SrCaSi [Pnma], (100) surface; r²SCAN; surface energy σ: 0.69 J/m2
Mg3WN4 [Pmn21]; derived from r2SCAN and from AFQMC on cohesion (with the RPA's size correction); AFQMC cohesive energy density: 0.4 eV/Å³
Hf1 O7 Ta2 [Pnna]; r2SCAN+rVV10; formation energy: -3.31 eV per atom
BaBiCuF7 [Pc]; r²SCAN (remark: the magnetic order is undecided); total magnetic moment per atom: 0.00 μB per atom
Na1 O6 V3 [P6_3/m]; r²SCAN; incompressibility: 173 GPa
Fe1 Ti1 W2 [Fm-3m]; r²SCAN; maximum local magnetic moment: 2.34 μB; saturation magnetization: 0.25 T; magnitude of the spin polarization at the Fermi level: 29 %; energy of the lowest non-ferromagnetic order relative to the ferromagnetic state: 36 meV per magnetic atom
rock-salt CoO, double counting: following, kelvin: 600; PBEsol+DMFT at 600 K, paramagnetic; paramagnetic DFT+DMFT gap: 3.2 eV; largest long-lived local moment of the paramagnet along a single axis from dynamical mean-field theory: 2.90 μB; largest DMFT instantaneous local moment m_inst along the spin quantisation axis: 2.89 μB
Pd2Au2MoTe5 [P-1], no spin; r2SCAN+rVV10; formation energy: -0.21 eV per atom